Computed values

r²SCAN+rVV10 run on C₁₈H₂₂N₈O₂S₂ [P1̄] finished: electron density of states mass = 3.1 m_e, effective density of conduction states at 300 K = 1.4e+20 per cm³, distance to the next conduction band = 0.38 eV, hole mass = 3.4 m_e, hole density of states mass = 4.7 m_e, effective density of valence states at 300 K = 2.6e+20 per cm³
r²SCAN+rVV10 run on C₁₀H₁₈N₂O₈Zn [P2₁/c] finished: electron density of states mass = 26 m_e, effective density of conduction states at 300 K = 3.4e+21 per cm³, distance to the next conduction band = 0.00 eV, hole mass = 2.5 m_e, hole density of states mass = 4.2 m_e, effective density of valence states at 300 K = 2.2e+20 per cm³
r2SCAN meta-GGA run on Lu₇O₁₂Y [I2₁2₁2₁] finished: electron density of states mass = 0.45 m_e, effective density of conduction states at 300 K = 7.7e+18 per cm³, distance to the next conduction band = 0.87 eV, hole mass = 4.1 m_e, hole density of states mass = 5.9 m_e, effective density of valence states at 300 K = 3.6e+20 per cm³
r²SCAN+U run on KNiO₈S₂ [P3̄] finished: electron density of states mass = 6.2 m_e, effective density of conduction states at 300 K = 3.9e+20 per cm³, distance to the next conduction band of its spin = 3.12 eV, hole mass = 4.5 m_e, hole density of states mass = 4.1 m_e, effective density of valence states at 300 K = 2.1e+20 per cm³
r2SCAN meta-GGA run on LiFeN [Pnma] finished: electron density of states mass = 1.1 m_e, effective density of conduction states at 300 K = 3e+19 per cm³, distance to the next conduction band of its spin = 0.56 eV, hole mass = 3.9 m_e, hole density of states mass = 10 m_e, effective density of valence states at 300 K = 8.4e+20 per cm³
r²SCAN+rVV10 run on C₆H₂₄F₆N₂O₂Sn [C2/m] finished: electron density of states mass = 1.1 m_e, effective density of conduction states at 300 K = 2.8e+19 per cm³, distance to the next conduction band = 1.99 eV, hole mass = 28 m_e, hole density of states mass = 16 m_e, effective density of valence states at 300 K = 1.7e+21 per cm³
r²SCAN+U run on F₆MgMnTl₂ [Fm3̄m] finished: electron density of states mass = 0.50 m_e, effective density of conduction states at 300 K = 8.9e+18 per cm³, distance to the next conduction band of its spin = 0.17 eV, hole mass = 8.8 m_e, hole density of states mass = 9.0 m_e, effective density of valence states at 300 K = 6.8e+20 per cm³
r2SCAN meta-GGA run on GaAl7O12 [R-3] finished: electron density of states mass = 0.42 m_e, effective density of conduction states at 300 K = 6.9e+18 per cm³, distance to the next conduction band = 1.82 eV, hole mass = 4.2 m_e, hole density of states mass = 10 m_e, effective density of valence states at 300 K = 8.2e+20 per cm³
r2SCAN meta-GGA run on Eu₃O₇Ru [Cmcm] finished: electron density of states mass = 22 m_e, effective density of conduction states at 300 K = 2.6e+21 per cm³, distance to the next conduction band of its spin = 0.00 eV, hole mass = 6.1 m_e, hole density of states mass = 13 m_e, effective density of valence states at 300 K = 1.2e+21 per cm³
r2SCAN meta-GGA run on AgGa₅S₈ [P4̄2m] finished: electron density of states mass = 0.26 m_e, effective density of conduction states at 300 K = 3.3e+18 per cm³, distance to the next conduction band = 0.69 eV, hole mass = 1.2 m_e, hole density of states mass = 4.6 m_e, effective density of valence states at 300 K = 2.5e+20 per cm³
r²SCAN+rVV10 run on AgAlLa₂Se₅ [Cmc2₁] finished: electron density of states mass = 2.1 m_e, effective density of conduction states at 300 K = 7.7e+19 per cm³, distance to the next conduction band = 0.05 eV, hole mass = 1.6 m_e, hole density of states mass = 3.9 m_e, effective density of valence states at 300 K = 1.9e+20 per cm³
r²SCAN+rVV10 run on ordered Rb₁.₅Li₁.₅As [R3̄m] finished: electron density of states mass = 0.21 m_e, effective density of conduction states at 300 K = 2.5e+18 per cm³, distance to the next conduction band = 1.14 eV, hole mass = 2.6 m_e, hole density of states mass = 8.3 m_e, effective density of valence states at 300 K = 6e+20 per cm³